First-principles data

γ-selenious anhydride
functional: DD-RSH-CAM with spin-orbit coupling
calculated DD-RSH-CAM direct–fundamental gap difference Eg,dir − Eg: 0.11 eV

orthorhombic Cs2SnTe4 [Pnma]
functional: DD-RSH-CAM with spin-orbit coupling
calculated DD-RSH-CAM direct–fundamental gap difference Eg,dir − Eg: 0.06 eV